Computed values

1. CdO2Zn in No. 156, -1.5% equibiaxial strain in (0001): SevenNet-0 (machine-learned potential) E_strain 2.964 meV per atom, mean in-plane stress (negative in compression) -2.198 GPa
2. CSi2 in C2/m, -2.4% biaxial strain in the (100) plane: MEAM (force field) E_strain 11.27 meV per atom, mean in-plane stress (negative in compression) -5.977 GPa
3. CoCuLa2Sb4 in No. 115, -0.75% equibiaxial strain in (001): MACE-MPA-0 (machine-learned potential) E_strain 1.015 meV per atom, mean in-plane stress (negative in compression) -0.873 GPa
4. NiPd in No. 166, -1.5% equibiaxial strain in (0001): MEAM (force field) E_strain 6.853 meV per atom, mean in-plane stress (negative in compression) -5.819 GPa
5. Ge4Ni3Pd in No. 6, ε_[100] = -2%, uniaxial: SevenNet-0 (machine-learned potential) E_strain 0.980 meV per atom, uniaxial stress (+ tensile, − compressive) -1.121 GPa
6. K2PdCl4 in P4/mmm, +0.75% biaxial strain in the (001) plane: rev-vdW-DF2 E_strain 0.348 meV per atom, mean in-plane stress (negative in compression) 0.256 GPa
7. marcasite P2Ru, +3% (100) biaxial strain, out-of-plane dimension fixed: CHGNet 0.3.0 (machine-learned potential) E_strain 17.27 meV per atom, mean in-plane stress (negative in compression) 6.221 GPa
8. rutile O2Sn, +1% equibiaxial strain in (001): DFT (PBE) E_strain 1.780 meV per atom, mean in-plane stress (negative in compression) 2.517 GPa
9. As2In5P3 in No. 160, ε_[0001] = +1%, uniaxial: SevenNet-0 (machine-learned potential) E_strain 0.574 meV per atom, uniaxial stress (+ tensile, − compressive) 0.671 GPa
10. HgTe2Zn in No. 115, ε_[001] = -1.5%, uniaxial: Stillinger-Weber (force field) E_strain 0.820 meV per atom, uniaxial stress (+ tensile, − compressive) -0.561 GPa
11. BaCaO6Ti2 in No. 123, +4.5% equibiaxial strain in (110): MACE-MPA-0 (machine-learned potential) E_strain 49.83 meV per atom, mean in-plane stress (negative in compression) 13.14 GPa
12. AgCa2Co in No. 123, +2% equibiaxial strain in (001): MACE-MPA-0 (machine-learned potential) E_strain 3.120 meV per atom, mean in-plane stress (negative in compression) 1.040 GPa
13. Hf3ZrO8 in I-42m, -2% uniaxial strain along [001]: DFT (PBEsol) E_strain 4.928 meV per atom, uniaxial stress (+ tensile, − compressive) -7.038 GPa
14. AlCo in No. 198, +4.5% equibiaxial strain in (111): DFT (PBEsol) (remark: doubtful) E_strain 40.77 meV per atom
15. Pt, -0.8% equibiaxial strain in (001): GFN1-xTB (tight binding) E_strain 0.349 meV per atom, mean in-plane stress (negative in compression) -0.494 GPa
16. dolomite-type MgCdC2O6 in R-3, +5.4% shear strain between [1-100] and [0001]: WC E_strain 4.092 meV per atom, tangential stress 2.307 GPa